Simulation summary

HSE06 predicts that Mg5CdS6 (C2/m, #12) has a formation energy per atom of -1.42 eV per atom. r2SCAN+U predicts that NiTa2O6 (nickel tantalate) (P321, #150) has a G of 109 GPa and a modulus of elasticity in tension of 281 GPa. r²SCAN gives Sc3S2Cl2 (R-3m) a theoretical density of 3.14 g cm⁻³, a decomposition energy (negative if stable) of 26 meV/atom, a cohesive energy of the solid of 5.11 eV per atom and a D(EF) of 0.56 per eV per atom. r²SCAN predicts that NaSrCaGeN3 (C2/m, #12) has a formation energy per atom of -0.71 eV per atom. r2SCAN+rVV10 with independent particles and HSE06's gap, where absorption reaches 1 per μm predicts that SrSc2S4 (Pnma, #62) (remark: 0.61 eV above the gap) has an absorption onset (α = 1 μm⁻¹) of 2.90 eV. HSE06 predicts that Ag7Cd3Ga9Te20 (R3, #146) has a calculated bandgap energy of 1.56 eV. r²SCAN gives Na7LuSeS (R-3m, #166) a theoretical density of 2.24 g cm⁻³, a decomposition energy (negative if stable) of 21 meV/atom, a cohesive energy of the solid of 2.52 eV per atom and a D(EF) of 0.33 per eV per atom. r2SCAN+rVV10 predicts that a (0 1 0)-oriented surface of Ga2GeTe (Pmn2_1, #31) has an ionisation energy of 4.07 eV. hybrid HSE06, at 300 K with vibrations gives MnGeO4 (Cmmm, #65) a HSE06 volume at 300 K including vibrational effects of 9.30 Å^3/atom. HSE06 with spin-orbit coupling where it matters, at 300 K predicts that CuHg2AlS4 (I-4) has a m*_DOS,e (HSE06) of 0.16 m₀. r²SCAN predicts that CdZn2WN4 (Pmn2_1, #31) has a compression modulus of 150 GPa. HSE06 gives BaNdMgTaO6 (P2_1, #4) (remark: 4f levels left out) a calculated direct band gap of 5.78 eV.